Simulation summary

Crystal, Symmetry, System, Method, Result
rhombohedral ScInO₃, R32, +0.5% uniaxial deformation along [11̄00], SevenNet-l3i5 (machine-learned potential), "E(ε) − E(0) 0.172 meV atom⁻¹; σ (uniaxial, tension positive) 0.874 GPa"
rhombohedral Sb, R-3m, +1% biaxial strain in the (0001) plane, DFT-PBEsol, E(ε) − E(0) 1.789 meV atom⁻¹; mean in-plane stress σ∥ (positive = tensile) 0.957 GPa
B2 YRh, Pm3̄m, -1.5% uniaxial deformation along [001], PET-OMAD-S (machine-learned potential), "E(ε) − E(0) 0.962 meV atom⁻¹; σ (uniaxial, tension positive) -1.083 GPa"
tetragonal CdZn₄S₅, I4̄m2, "ε_biax = +3% in the (110) plane, all other strains zero", Stillinger-Weber (force field), E(ε) − E(0) 17.14 meV atom⁻¹; mean in-plane stress σ∥ (positive = tensile) 4.261 GPa